Relaxed structures from a DFT study of Si2Cl6 adsorbed on Si-terminated NiSi2(111) precovered with 15.6 Si per nm²

They can include metastable forms and reference structures, such as a clean host or a free molecule. Learned potentials proposed many of the starting structures, and made any amorphous part.

A slab (Cl6Ni36Si92), relaxed in rev-vdW-DF2 with the first 54 atoms held:
134
Lattice="11.5344 0 0 -5.7672 9.9891 0 0 0 32.5" pbc="T T F"
Si 0 2.22 6
Si 3.845 2.22 6
Si 7.69 2.22 6
Si -1.922 5.55 6
Si 1.922 5.55 6
Si 5.767 5.55 6
Si -3.845 8.879 6
Si 0 8.879 6
Si 3.845 8.879 6
Ni 1.922 1.11 6.785
Ni 5.767 1.11 6.785
Ni 9.612 1.11 6.785
Ni 0 4.44 6.785
Ni 3.845 4.44 6.785
Ni 7.69 4.44 6.785
Ni -1.922 7.769 6.785
Ni 1.922 7.769 6.785
Ni 5.767 7.769 6.785
Si 0 0 7.57
Si 3.845 0 7.57
Si 7.69 0 7.57
Si -1.922 3.33 7.57
Si 1.922 3.33 7.57
Si 5.767 3.33 7.57
Si -3.845 6.659 7.57
Si 0 6.659 7.57
Si 3.845 6.659 7.57
Si 1.922 1.11 9.139
Si 5.767 1.11 9.139
Si 9.612 1.11 9.139
Si 0 4.44 9.139
Si 3.845 4.44 9.139
Si 7.69 4.44 9.139
Si -1.922 7.769 9.139
Si 1.922 7.769 9.139
Si 5.767 7.769 9.139
Ni 0 0 9.924
Ni 3.845 0 9.924
Ni 7.69 0 9.924
Ni -1.922 3.33 9.924
Ni 1.922 3.33 9.924
Ni 5.767 3.33 9.924
Ni -3.845 6.659 9.924
Ni 0 6.659 9.924
Ni 3.845 6.659 9.924
Si 0 2.22 10.709
Si 3.845 2.22 10.709
Si 7.69 2.22 10.709
Si -1.922 5.55 10.709
Si 1.922 5.55 10.709
Si 5.767 5.55 10.709
Si -3.845 8.879 10.709
Si 0 8.879 10.709
Si 3.845 8.879 10.709
Si -1.899 3.316 12.278
Si 1.946 3.316 12.278
Si 5.791 3.316 12.279
Si -3.821 6.647 12.278
Si 0.023 6.647 12.277
Si 3.868 6.646 12.278
Si -5.744 9.975 12.276
Si -1.899 9.976 12.279
Si 1.945 9.975 12.277
Ni 0.024 2.205 13.064
Ni 3.868 2.206 13.07
Ni 7.713 2.205 13.065
Ni -1.899 5.538 13.065
Ni 1.944 5.537 13.066
Ni 5.791 5.537 13.066
Ni -3.822 8.866 13.068
Ni 0.023 8.866 13.069
Ni 3.867 8.867 13.065
Si 1.946 1.096 13.865
Si 5.791 1.096 13.863
Si 9.636 1.096 13.862
Si 0.023 4.425 13.858
Si 3.868 4.428 13.859
Si 7.714 4.425 13.857
Si -1.899 7.756 13.862
Si 1.947 7.756 13.862
Si 5.789 7.757 13.862
Si 0.042 2.193 15.415
Si 3.885 2.197 15.422
Si 7.73 2.193 15.416
Si -1.882 5.528 15.415
Si 1.96 5.527 15.417
Si 5.809 5.527 15.418
Si -3.806 8.856 15.422
Si 0.041 8.856 15.422
Si 3.885 8.857 15.417
Ni 1.971 1.081 16.23
Ni 5.815 1.082 16.227
Ni 9.661 1.083 16.224
Ni 0.044 4.408 16.216
Ni 3.891 4.417 16.219
Ni 7.741 4.409 16.215
Ni -1.875 7.743 16.224
Ni 1.972 7.742 16.224
Ni 5.812 7.743 16.225
Si -1.879 3.302 16.968
Si 1.965 3.306 16.962
Si 5.811 3.307 16.959
Si -3.802 6.631 16.959
Si 0.045 6.631 16.959
Si 3.888 6.636 16.97
Si -5.725 9.964 16.975
Si -1.877 9.964 16.971
Si 1.968 9.964 16.97
Si 1.867 1.14 18.644
Si 5.718 1.141 18.641
Si 9.564 1.146 18.637
Si -0.065 4.458 18.627
Si 3.791 4.484 18.631
Si 7.651 4.458 18.624
Si -1.976 7.802 18.64
Si 1.875 7.8 18.637
Si 5.707 7.802 18.64
Si 3.798 0.031 19.587
Si 7.648 0.029 19.584
Si 11.482 0.029 19.598
Si 1.872 3.368 19.569
Si 5.72 3.369 19.564
Si 9.563 3.354 19.615
Si -0.048 6.676 19.558
Si 3.794 6.692 19.606
Si 7.638 6.675 19.558
Cl 2.03 1.633 22.808
Cl 5.807 1.639 22.781
Cl -3.722 8.279 22.816
Cl 0.054 8.285 22.825
Si -3.024 9.956 23.768
Si -0.656 9.966 23.763
Cl 5.803 0.006 25.69
Cl -3.705 9.958 25.699

A slab (Cl6Ni36Si92), relaxed in rev-vdW-DF2 with the first 54 atoms held:
134
Lattice="11.5344 0 0 -5.7672 9.9891 0 0 0 32.5" pbc="T T F"
Si 0 2.22 6
Si 3.845 2.22 6
Si 7.69 2.22 6
Si -1.922 5.55 6
Si 1.922 5.55 6
Si 5.767 5.55 6
Si -3.845 8.879 6
Si 0 8.879 6
Si 3.845 8.879 6
Ni 1.922 1.11 6.785
Ni 5.767 1.11 6.785
Ni 9.612 1.11 6.785
Ni 0 4.44 6.785
Ni 3.845 4.44 6.785
Ni 7.69 4.44 6.785
Ni -1.922 7.769 6.785
Ni 1.922 7.769 6.785
Ni 5.767 7.769 6.785
Si 0 0 7.57
Si 3.845 0 7.57
Si 7.69 0 7.57
Si -1.922 3.33 7.57
Si 1.922 3.33 7.57
Si 5.767 3.33 7.57
Si -3.845 6.659 7.57
Si 0 6.659 7.57
Si 3.845 6.659 7.57
Si 1.922 1.11 9.139
Si 5.767 1.11 9.139
Si 9.612 1.11 9.139
Si 0 4.44 9.139
Si 3.845 4.44 9.139
Si 7.69 4.44 9.139
Si -1.922 7.769 9.139
Si 1.922 7.769 9.139
Si 5.767 7.769 9.139
Ni 0 0 9.924
Ni 3.845 0 9.924
Ni 7.69 0 9.924
Ni -1.922 3.33 9.924
Ni 1.922 3.33 9.924
Ni 5.767 3.33 9.924
Ni -3.845 6.659 9.924
Ni 0 6.659 9.924
Ni 3.845 6.659 9.924
Si 0 2.22 10.709
Si 3.845 2.22 10.709
Si 7.69 2.22 10.709
Si -1.922 5.55 10.709
Si 1.922 5.55 10.709
Si 5.767 5.55 10.709
Si -3.845 8.879 10.709
Si 0 8.879 10.709
Si 3.845 8.879 10.709
Si -1.899 3.317 12.277
Si 1.946 3.317 12.278
Si 5.791 3.317 12.278
Si -3.82 6.646 12.277
Si 0.024 6.646 12.28
Si 3.868 6.647 12.278
Si -5.743 9.976 12.278
Si -1.898 9.975 12.277
Si 1.945 9.976 12.277
Ni 0.022 2.208 13.065
Ni 3.868 2.205 13.066
Ni 7.713 2.207 13.066
Ni -1.9 5.537 13.068
Ni 1.945 5.537 13.07
Ni 5.792 5.538 13.066
Ni -3.82 8.866 13.064
Ni 0.023 8.867 13.069
Ni 3.867 8.867 13.066
Si 1.945 1.096 13.858
Si 5.792 1.098 13.862
Si 9.636 1.098 13.862
Si 0.022 4.427 13.864
Si 3.87 4.426 13.858
Si 7.713 4.426 13.863
Si -1.898 7.756 13.863
Si 1.946 7.757 13.863
Si 5.791 7.758 13.858
Si 0.039 2.2 15.415
Si 3.884 2.195 15.416
Si 7.731 2.198 15.418
Si -1.883 5.526 15.422
Si 1.963 5.527 15.422
Si 5.809 5.529 15.416
Si -3.802 8.855 15.414
Si 0.041 8.858 15.422
Si 3.884 8.858 15.416
Ni 1.965 1.081 16.215
Ni 5.816 1.085 16.225
Ni 9.661 1.085 16.223
Ni 0.046 4.414 16.228
Ni 3.897 4.411 16.217
Ni 7.737 4.412 16.226
Ni -1.873 7.741 16.226
Ni 1.97 7.744 16.226
Ni 5.815 7.748 16.217
Si -1.879 3.305 16.973
Si 1.969 3.303 16.957
Si 5.812 3.305 16.971
Si -3.803 6.636 16.963
Si 0.046 6.635 16.971
Si 3.892 6.634 16.958
Si -5.725 9.966 16.968
Si -1.881 9.967 16.96
Si 1.967 9.967 16.97
Si 1.853 1.134 18.625
Si 5.717 1.147 18.639
Si 9.567 1.141 18.636
Si -0.056 4.471 18.643
Si 3.805 4.464 18.627
Si 7.635 4.466 18.64
Si -1.976 7.8 18.641
Si 1.871 7.804 18.641
Si 5.714 7.817 18.628
Si 3.785 0.037 19.561
Si 7.646 0.036 19.584
Si 11.482 0.031 19.616
Si 1.883 3.353 19.557
Si 5.721 3.358 19.608
Si 9.562 3.355 19.594
Si -0.047 6.691 19.585
Si 3.806 6.684 19.561
Si 7.63 6.692 19.569
Cl 0.539 4.294 22.781
Cl -2.355 5.966 22.841
Cl 2.46 7.551 22.839
Cl -0.437 9.216 22.755
Si -0.539 5.735 23.766
Si 0.641 7.788 23.758
Cl -0.845 5.129 25.698
Cl 0.943 8.415 25.684

A slab (Cl6Ni36Si92), relaxed in rev-vdW-DF2 with the first 54 atoms held:
134
Lattice="11.5344 0 0 -5.7672 9.9891 0 0 0 32.5" pbc="T T F"
Si 0 2.22 6
Si 3.845 2.22 6
Si 7.69 2.22 6
Si -1.922 5.55 6
Si 1.922 5.55 6
Si 5.767 5.55 6
Si -3.845 8.879 6
Si 0 8.879 6
Si 3.845 8.879 6
Ni 1.922 1.11 6.785
Ni 5.767 1.11 6.785
Ni 9.612 1.11 6.785
Ni 0 4.44 6.785
Ni 3.845 4.44 6.785
Ni 7.69 4.44 6.785
Ni -1.922 7.769 6.785
Ni 1.922 7.769 6.785
Ni 5.767 7.769 6.785
Si 0 0 7.57
Si 3.845 0 7.57
Si 7.69 0 7.57
Si -1.922 3.33 7.57
Si 1.922 3.33 7.57
Si 5.767 3.33 7.57
Si -3.845 6.659 7.57
Si 0 6.659 7.57
Si 3.845 6.659 7.57
Si 1.922 1.11 9.139
Si 5.767 1.11 9.139
Si 9.612 1.11 9.139
Si 0 4.44 9.139
Si 3.845 4.44 9.139
Si 7.69 4.44 9.139
Si -1.922 7.769 9.139
Si 1.922 7.769 9.139
Si 5.767 7.769 9.139
Ni 0 0 9.924
Ni 3.845 0 9.924
Ni 7.69 0 9.924
Ni -1.922 3.33 9.924
Ni 1.922 3.33 9.924
Ni 5.767 3.33 9.924
Ni -3.845 6.659 9.924
Ni 0 6.659 9.924
Ni 3.845 6.659 9.924
Si 0 2.22 10.709
Si 3.845 2.22 10.709
Si 7.69 2.22 10.709
Si -1.922 5.55 10.709
Si 1.922 5.55 10.709
Si 5.767 5.55 10.709
Si -3.845 8.879 10.709
Si 0 8.879 10.709
Si 3.845 8.879 10.709
Si -1.898 3.316 12.276
Si 1.946 3.315 12.278
Si 5.792 3.315 12.278
Si -3.821 6.646 12.277
Si 0.024 6.646 12.278
Si 3.869 6.646 12.279
Si -5.743 9.975 12.279
Si -1.899 9.975 12.277
Si 1.947 9.975 12.277
Ni 0.023 2.207 13.068
Ni 3.868 2.205 13.065
Ni 7.715 2.206 13.064
Ni -1.9 5.536 13.065
Ni 1.946 5.535 13.067
Ni 5.793 5.536 13.066
Ni -3.821 8.866 13.069
Ni 0.022 8.867 13.065
Ni 3.868 8.866 13.069
Si 1.946 1.096 13.862
Si 5.793 1.097 13.859
Si 9.637 1.097 13.866
Si 0.022 4.426 13.862
Si 3.87 4.425 13.857
Si 7.715 4.424 13.862
Si -1.898 7.755 13.862
Si 1.945 7.755 13.86
Si 5.792 7.755 13.862
Si 0.041 2.197 15.422
Si 3.886 2.195 15.415
Si 7.735 2.195 15.415
Si -1.883 5.526 15.417
Si 1.963 5.525 15.418
Si 5.812 5.526 15.416
Si -3.803 8.854 15.422
Si 0.04 8.858 15.416
Si 3.885 8.855 15.422
Ni 1.97 1.081 16.224
Ni 5.818 1.087 16.218
Ni 9.663 1.081 16.231
Ni 0.045 4.414 16.225
Ni 3.899 4.41 16.214
Ni 7.739 4.408 16.224
Ni -1.873 7.74 16.223
Ni 1.966 7.741 16.22
Ni 5.816 7.74 16.225
Si -1.878 3.304 16.976
Si 1.969 3.306 16.958
Si 5.814 3.305 16.968
Si -3.799 6.631 16.967
Si 0.043 6.633 16.97
Si 3.887 6.632 16.957
Si -5.72 9.961 16.97
Si -1.874 9.965 16.959
Si 1.966 9.963 16.965
Si 1.87 1.141 18.639
Si 9.56 1.142 18.646
Si 5.722 1.156 18.628
Si -0.058 4.476 18.64
Si 3.812 4.464 18.624
Si 7.638 4.46 18.637
Si -1.969 7.797 18.636
Si 1.859 7.797 18.632
Si 5.717 7.795 18.638
Si 3.809 0.034 19.56
Si 7.634 0.026 19.577
Si 11.488 0.023 19.584
Si 1.884 3.368 19.556
Si 5.724 3.36 19.615
Si 9.564 3.36 19.603
Si -0.051 6.688 19.606
Si 3.788 6.681 19.562
Si 7.647 6.679 19.576
Cl 9.325 0.685 22.825
Cl 0.728 2.284 22.812
Cl 5.391 7.369 22.762
Cl -3.21 8.972 22.836
Si -0.398 0.863 23.772
Si -5.031 8.774 23.761
Cl -0.713 1.461 25.705
Cl 6.801 8.141 25.686

A slab (Cl6Ni36Si92), relaxed in rev-vdW-DF2 with the first 54 atoms held:
134
Lattice="11.5344 0 0 -5.7672 9.9891 0 0 0 32.5" pbc="T T F"
Si 0 2.22 6
Si 3.845 2.22 6
Si 7.69 2.22 6
Si -1.922 5.55 6
Si 1.922 5.55 6
Si 5.767 5.55 6
Si -3.845 8.879 6
Si 0 8.879 6
Si 3.845 8.879 6
Ni 1.922 1.11 6.785
Ni 5.767 1.11 6.785
Ni 9.612 1.11 6.785
Ni 0 4.44 6.785
Ni 3.845 4.44 6.785
Ni 7.69 4.44 6.785
Ni -1.922 7.769 6.785
Ni 1.922 7.769 6.785
Ni 5.767 7.769 6.785
Si 0 0 7.57
Si 3.845 0 7.57
Si 7.69 0 7.57
Si -1.922 3.33 7.57
Si 1.922 3.33 7.57
Si 5.767 3.33 7.57
Si -3.845 6.659 7.57
Si 0 6.659 7.57
Si 3.845 6.659 7.57
Si 1.922 1.11 9.139
Si 5.767 1.11 9.139
Si 9.612 1.11 9.139
Si 0 4.44 9.139
Si 3.845 4.44 9.139
Si 7.69 4.44 9.139
Si -1.922 7.769 9.139
Si 1.922 7.769 9.139
Si 5.767 7.769 9.139
Ni 0 0 9.924
Ni 3.845 0 9.924
Ni 7.69 0 9.924
Ni -1.922 3.33 9.924
Ni 1.922 3.33 9.924
Ni 5.767 3.33 9.924
Ni -3.845 6.659 9.924
Ni 0 6.659 9.924
Ni 3.845 6.659 9.924
Si 0 2.22 10.709
Si 3.845 2.22 10.709
Si 7.69 2.22 10.709
Si -1.922 5.55 10.709
Si 1.922 5.55 10.709
Si 5.767 5.55 10.709
Si -3.845 8.879 10.709
Si 0 8.879 10.709
Si 3.845 8.879 10.709
Si -1.899 3.315 12.279
Si 1.945 3.315 12.277
Si 5.791 3.315 12.277
Si -3.821 6.645 12.276
Si 0.023 6.645 12.278
Si 3.868 6.645 12.278
Si -5.744 9.975 12.277
Si -1.9 9.975 12.278
Si 1.946 9.975 12.279
Ni 0.023 2.206 13.069
Ni 3.866 2.207 13.066
Ni 7.712 2.206 13.07
Ni -1.9 5.536 13.068
Ni 1.944 5.534 13.065
Ni 5.792 5.535 13.064
Ni -3.823 8.865 13.065
Ni 0.022 8.864 13.066
Ni 3.869 8.865 13.066
Si 1.946 1.095 13.862
Si 5.788 1.095 13.859
Si 9.636 1.095 13.863
Si 0.023 4.425 13.862
Si 3.869 4.427 13.858
Si 7.713 4.426 13.865
Si -1.901 7.756 13.863
Si 1.947 7.754 13.858
Si 5.791 7.754 13.862
Si 0.04 2.195 15.422
Si 3.883 2.197 15.416
Si 7.729 2.195 15.422
Si -1.883 5.526 15.422
Si 1.961 5.524 15.415
Si 5.811 5.525 15.415
Si -3.806 8.854 15.417
Si 0.039 8.853 15.418
Si 3.888 8.855 15.416
Ni 1.97 1.08 16.223
Ni 5.809 1.08 16.219
Ni 9.66 1.08 16.226
Ni 0.046 4.41 16.225
Ni 3.894 4.416 16.217
Ni 7.739 4.411 16.23
Ni -1.878 7.742 16.226
Ni 1.974 7.739 16.215
Ni 5.815 7.738 16.224
Si -1.878 3.301 16.971
Si 1.969 3.304 16.959
Si 5.809 3.303 16.962
Si -3.802 6.633 16.975
Si 0.045 6.635 16.96
Si 3.89 6.634 16.968
Si -5.723 9.96 16.968
Si -1.881 9.962 16.97
Si 1.963 9.961 16.958
Si 1.872 1.134 18.636
Si 5.7 1.133 18.631
Si 9.559 1.133 18.639
Si -0.056 4.468 18.64
Si 3.796 4.485 18.627
Si 7.635 4.47 18.645
Si -1.982 7.802 18.64
Si 1.885 7.79 18.625
Si 5.712 7.788 18.637
Si 3.791 0.025 19.607
Si 7.63 0.019 19.562
Si 11.489 0.018 19.579
Si 1.883 3.361 19.558
Si 5.708 3.352 19.57
Si 9.562 3.351 19.585
Si -0.041 6.693 19.562
Si 3.798 6.687 19.615
Si 7.638 6.687 19.6
Cl 9.197 0.731 22.782
Cl 0.566 2.387 22.814
Cl 7.322 4.006 22.808
Cl -1.309 5.665 22.826
Si -1.24 2.162 23.761
Si -2.414 4.218 23.772
Cl 10.624 1.546 25.685
Cl -2.759 4.8 25.704

A slab (Cl6Ni36Si92), relaxed in rev-vdW-DF2 with the first 54 atoms held:
134
Lattice="11.5344 0 0 -5.7672 9.9891 0 0 0 32.5" pbc="T T F"
Si 0 2.22 6
Si 3.845 2.22 6
Si 7.69 2.22 6
Si -1.922 5.55 6
Si 1.922 5.55 6
Si 5.767 5.55 6
Si -3.845 8.879 6
Si 0 8.879 6
Si 3.845 8.879 6
Ni 1.922 1.11 6.785
Ni 5.767 1.11 6.785
Ni 9.612 1.11 6.785
Ni 0 4.44 6.785
Ni 3.845 4.44 6.785
Ni 7.69 4.44 6.785
Ni -1.922 7.769 6.785
Ni 1.922 7.769 6.785
Ni 5.767 7.769 6.785
Si 0 0 7.57
Si 3.845 0 7.57
Si 7.69 0 7.57
Si -1.922 3.33 7.57
Si 1.922 3.33 7.57
Si 5.767 3.33 7.57
Si -3.845 6.659 7.57
Si 0 6.659 7.57
Si 3.845 6.659 7.57
Si 1.922 1.11 9.139
Si 5.767 1.11 9.139
Si 9.612 1.11 9.139
Si 0 4.44 9.139
Si 3.845 4.44 9.139
Si 7.69 4.44 9.139
Si -1.922 7.769 9.139
Si 1.922 7.769 9.139
Si 5.767 7.769 9.139
Ni 0 0 9.924
Ni 3.845 0 9.924
Ni 7.69 0 9.924
Ni -1.922 3.33 9.924
Ni 1.922 3.33 9.924
Ni 5.767 3.33 9.924
Ni -3.845 6.659 9.924
Ni 0 6.659 9.924
Ni 3.845 6.659 9.924
Si 0 2.22 10.709
Si 3.845 2.22 10.709
Si 7.69 2.22 10.709
Si -1.922 5.55 10.709
Si 1.922 5.55 10.709
Si 5.767 5.55 10.709
Si -3.845 8.879 10.709
Si 0 8.879 10.709
Si 3.845 8.879 10.709
Si -1.9 3.317 12.278
Si 1.946 3.316 12.277
Si 5.79 3.317 12.28
Si -3.822 6.647 12.277
Si 0.023 6.647 12.278
Si 3.869 6.646 12.277
Si -5.744 9.976 12.278
Si -1.9 9.977 12.277
Si 1.945 9.976 12.278
Ni 0.024 2.208 13.066
Ni 3.867 2.207 13.069
Ni 7.712 2.207 13.07
Ni -1.901 5.538 13.065
Ni 1.947 5.536 13.064
Ni 5.79 5.537 13.069
Ni -3.822 8.867 13.066
Ni 0.022 8.868 13.065
Ni 3.867 8.865 13.065
Si 1.945 1.096 13.862
Si 5.789 1.097 13.864
Si 9.636 1.096 13.859
Si 0.023 4.428 13.858
Si 3.868 4.426 13.863
Si 7.713 4.428 13.863
Si -1.9 7.757 13.862
Si 1.944 7.756 13.858
Si 5.791 7.757 13.862
Si 0.041 2.2 15.417
Si 3.884 2.197 15.422
Si 7.73 2.197 15.422
Si -1.885 5.529 15.416
Si 1.964 5.527 15.415
Si 5.807 5.528 15.422
Si -3.805 8.857 15.418
Si 0.038 8.86 15.415
Si 3.883 8.855 15.416
Ni 1.968 1.082 16.225
Ni 5.813 1.084 16.228
Ni 9.662 1.081 16.217
Ni 0.046 4.419 16.215
Ni 3.894 4.412 16.226
Ni 7.736 4.414 16.227
Ni -1.875 7.744 16.223
Ni 1.964 7.741 16.216
Ni 5.815 7.745 16.225
Si -1.876 3.305 16.957
Si 1.962 3.307 16.96
Si 5.812 3.305 16.971
Si -3.801 6.637 16.97
Si 0.041 6.637 16.967
Si 3.885 6.637 16.96
Si -5.724 9.965 16.97
Si -1.881 9.965 16.973
Si 1.967 9.963 16.959
Si 1.866 1.137 18.639
Si 5.711 1.142 18.643
Si 9.569 1.135 18.628
Si -0.057 4.491 18.626
Si 3.79 4.473 18.64
Si 7.636 4.476 18.641
Si -1.97 7.802 18.636
Si 1.851 7.798 18.626
Si 5.715 7.809 18.639
Si 3.793 0.027 19.593
Si 7.648 0.026 19.564
Si 11.486 0.03 19.608
Si 1.86 3.365 19.562
Si 5.718 3.363 19.585
Si 9.571 3.356 19.559
Si -0.054 6.693 19.615
Si 3.784 6.699 19.561
Si 7.644 6.697 19.584
Cl 6.259 0.949 22.818
Cl 3.375 2.638 22.799
Cl 8.163 4.213 22.792
Cl 5.276 5.9 22.791
Si 5.171 2.409 23.763
Si 6.366 4.453 23.753
Cl 4.82 1.831 25.696
Cl 6.718 5.053 25.679
